Computed values

Formula, Case, Functional, Remark, off-centre displacement of the metal atoms along the armchair axis at s = 0.2 Å [Å], off-centre displacement of the metal atoms along the armchair axis at s = 0.48 Å [Å], off-centre displacement of the metal atoms along the armchair axis at s = 0.72 Å [Å], off-centre displacement of the metal atoms along the armchair axis at s = 0.93 Å [Å], off-centre displacement of the metal atoms along the armchair axis at s = 1.16 Å [Å], off-centre displacement of the metal atoms along the armchair axis at s = 1.37 Å [Å]
SnS-structured monolayer SnGeSSe with Ge and S uppermost and Sn and Se lowermost, "uniform polarization reversal at fixed lattice, s is the path length over all atoms", r2SCAN+rVV10, not checked against measurements, 0.50, 0.31, 0.16, 0.05, -0.11, -0.27